[HSE06 (relaxed in HSE06)] H interstitial defect in a-In-Ga-Sn-Zn-O (In:Ga:Sn:Zn = 2:1:1:2 at.), mean of the values at the individual sites (remark: a learned potential made the glass; not checked against measurements; only 9 of 18 sites gave a value; in r2SCAN it would probably ionise first at some sites; a larger cell would probably lower r2SCAN's barrier at most sites): lowest single-hop barrier (charge -1, from H on metal to a hydroxyl) = 1.16 eV